First-principles data

Compound  Space group  Functional  Calculated E_gap [eV]
In2SSe  P3m1  LDA  0.25